Simulation summary

compound & space group & theory & remark & alloy formation enthalpy from the R$\bar{3}$m parent compounds Te$_3$As$_4$ and Te$_3$P$_4$ [meV per atom] \\
\hline
monoclinic Te$_6$As$_3$P$_5$ & Pm & HSE06+D3(BJ) & doubtful: it includes the strain energy of another functional's geometry & -3.506 \\